Simulation summary

[r2SCAN] Σ29 (520)[001] symmetric tilt grain boundary in diamond-cubic Si (remark: from thin grains and few k-points, so it can be tenths of an eV off): highest occupied state energy referenced to the bulk valence-band maximum = -0.16 eV, E_LUL − E_CBM,bulk = 0.07 eV
[r2SCAN] (122) twin grain boundary in monoclinic HfO₂ (remark: from thin grains and few k-points, so it can be tenths of an eV off): highest occupied state energy referenced to the bulk valence-band maximum = 0.06 eV, E_LUL − E_CBM,bulk = 0.03 eV
[PBEsol] Σ51 (117)[1-10] symmetric tilt grain boundary in rock-salt MgO (remark: from thin grains and few k-points, so it can be tenths of an eV off; the two grains' band edges are offset, which narrows the gap): highest occupied state energy referenced to the bulk valence-band maximum = 0.08 eV, E_LUL − E_CBM,bulk = -1.19 eV
[r2SCAN] Σ5 (310)[001] symmetric tilt grain boundary in rutile SnO2 (remark: from thin grains and few k-points, so it can be tenths of an eV off): highest occupied state energy referenced to the bulk valence-band maximum = 0.00 eV, E_LUL − E_CBM,bulk = -0.09 eV
[PBEsol] Σ99 (557)[1-10] symmetric tilt grain boundary in diamond-cubic C (remark: from thin grains and few k-points, so it can be tenths of an eV off; a lower structure may exist; the cell has a built-in field): highest occupied state energy referenced to the bulk valence-band maximum = -0.26 eV, E_LUL − E_CBM,bulk = -0.21 eV